Compound  Space group  Theory  Static relative permittivity  experiment
neodymium phosphate  P2_1/c  PBEsol  11.4  static permittivity 10.3 (ceramic, microwave frequency)
alpha-tin monosulfide  -  r²SCAN0  19.7  static permittivity 32 (orthorhombic, distorted NaCl)
rutile titanium dioxide  P4_2/mnm  r2SCAN  670.0  static permittivity 96 (rutile, 293 K, at 3 GHz)
lithium gadolinium fluoride  I4_1/a  BLYP  8.8  -
monoclinic lanthanum dititanate  -  revPBE  59.9  static permittivity 47 ((110) layered perovskite, at microwave frequency)
orthorhombic yttrium orthoferrite  Pnma  PBE  54.6  -
langasite-type STGS  -  revPBE  15.5  static permittivity 11.8 (langasite type, single crystal, along a, 298 K)
cubic sodium chlorate  -  LDA  5.3  static permittivity 5.9 (G0_3, at 1.6 MHz)